DFT results

The (110) surface of zinc-blende gallium(III) arsenide (space group F-43m) (8.1-Å-thick slab) was studied in HSE06@PBE, where its electron affinity equals 3.7 eV. Experimentally, the (110) surface of GaAs (F-43m) has an electron affinity of 4.07 eV (single crystal, (110) face, photoelectric threshold minus gap).
The (010) surface of Ge3Sn (space group P21/m) (6.2 Å film, hydrogen-capped) was studied in vdW-DF2, where its electron affinity equals 3.7 eV.